DFT results

## Cd2Hg2S3Se [Pmm2, No. 25]
MACE-MPA-0 (machine-learned potential) results
ΔE_f: -0.39 eV atom⁻¹

## ordered ScP0.5As0.5 [R-3m, No. 166]
RPA@r2SCAN results
ΔE_f: -1.55 eV atom⁻¹

## CsAuF4 [P4/mmm]
SG4 results
ΔE_f: -1.58 eV atom⁻¹

## TiGeO4 [P-42_1m, No. 113]
DFT-PBEsol results
ΔE_f: -2.43 eV atom⁻¹

## In2Ag3 [P-3m1, No. 164]
AM05 results
ΔE_f: -0.02 eV atom⁻¹

## NbTaY2O8 [P-1, No. 2]
DFT-r2SCAN results
ΔE_f: -3.56 eV atom⁻¹

## AlBiTe [Pnma]
DFT-r2SCAN results
ΔE_f: -0.31 eV atom⁻¹

## PbCu2O2 [I41/amd]
DFT-r2SCAN results
ΔE_f: -0.73 eV atom⁻¹

## Rh4SrP3 [P4/mmm, No. 123]
BLYP results
ΔE_f: -0.82 eV atom⁻¹

## ZrCo6Si4 [P-6m2, No. 187]
PET-OMat-S (machine-learned potential) results
ΔE_f: -0.65 eV atom⁻¹

## IrMgCsCl6 [P312, No. 149]
DFT-PBEsol results
ΔE_f: -1.36 eV atom⁻¹

## ordered Ta0.3Nb0.7 [C2/m, No. 12]
PET-MAD-S 1.6 (machine-learned potential) results
ΔE_f: 0.00 eV atom⁻¹

## GaCu3 [Fm-3m, No. 225]
OFR2 results
ΔE_f: -0.08 eV atom⁻¹

## SnNiAu [P-62m, No. 189]
DFT-HSE06 results
ΔE_f: 0.00 eV atom⁻¹

## LiSbS [P2_1/m, No. 11]
vdW-DF2 results
ΔE_f: -0.91 eV atom⁻¹

## In2Cu2AgAu2 [C2/m, No. 12]
BEEF-vdW results
remark: doubtful: it includes the strain energy of another functional's geometry
ΔE_f: -0.01 eV atom⁻¹

## Ru2RhCo4Ni [P4/mmm]
DFT-HSE06 results
remark: doubtful: it includes the strain energy of another functional's geometry
ΔE_f: 0.13 eV atom⁻¹

## Y5AgSe8 [I-4]
DFT-r2SCAN results
ΔE_f: -1.92 eV atom⁻¹

## Pb2Pd4Mg3 [P-3m1, No. 164]
DFT-r2SCAN results
ΔE_f: -0.46 eV atom⁻¹

## HfTaS2Te2 [P3m1]
DFT (LDA) results
remark: doubtful: it includes the strain energy of another functional's geometry
ΔE_f: -0.95 eV atom⁻¹

## Ti2VS2Se4 [P3m1, No. 156]
rev-vdW-DF2 results
ΔE_f: -0.98 eV atom⁻¹

## Sn7Ge5Si2 [Cm]
PET-MAD-S 1.6 (machine-learned potential) results
ΔE_f: 0.07 eV atom⁻¹

## InCr [P4/nmm, No. 129]
RPA@r2SCAN results
remark: not the ground state; doubtful
ΔE_f: 0.27 eV atom⁻¹

## Ni3Ag5 [P2/m, No. 10]
N12 results
ΔE_f: 0.15 eV atom⁻¹

## PbSrOSe2 [Pnma, No. 62]
DFT-r2SCAN results
ΔE_f: -1.33 eV atom⁻¹

## Al4Ni2Mn [R-3m, No. 166]
DFT-PBEsol results
ΔE_f: -0.50 eV atom⁻¹

## Y4CaSrO8 [F-43m, No. 216]
DFT-HSE06 results
ΔE_f: -3.53 eV atom⁻¹

## IrKSe2 [R-3m, No. 166]
DFT (LDA) results
ΔE_f: -0.67 eV atom⁻¹

## TlSbF8 [Amm2, No. 38]
DFT-PBEsol results
ΔE_f: -2.03 eV atom⁻¹

## Pd2AgSn [P4/mmm]
DFT-r2SCAN results
ΔE_f: -0.32 eV atom⁻¹

## Rb2Cd2PBi [P4mm, No. 99]
PET-MAD-S 1.6 (machine-learned potential) results
ΔE_f: -0.43 eV atom⁻¹

## GaCuNi3Ca2Si [P3m1, No. 156]
DFT-HSE06 results
ΔE_f: -0.40 eV atom⁻¹